DFT results

Formula & Space group & Case & Method & Result \\
\hline
WMoS2Te2 & P3m1 & +4.5% biaxial strain in the (0001) plane & PET-OMat-S+D3(BJ) (machine-learned potential) & lowest zone-center optical phonon frequency (negative if imaginary) 25.42 cm^-1 \\
ordered In$_{0.75}$Al$_{0.25}$P$_{0.5}$As$_{0.5}$ & Pmm2 & -3% equibiaxial strain in (001) & DFT (PBE) & theoretical E$_{gap}$ 0.4 eV \\
SnSi$_{2}$Ge$_{3}$ & Imm2 & +2.4% equibiaxial strain in (001) & DFT (PBE) & energy relative to the unstrained structure 9.595 meV/atom; average in-plane stress (σ$_{xx}$ + σ$_{yy}$)/2 (tensile > 0) 2.575 GPa \\
CoCuGaSb & Pmc2$_{1}$ & +1% equibiaxial strain in (001) & DFT (PBEsol) & first-shell Ga bond distance (max.) 2.595 Å; ε$_{zz}$ (z normal to the (001) plane) -1.192 % \\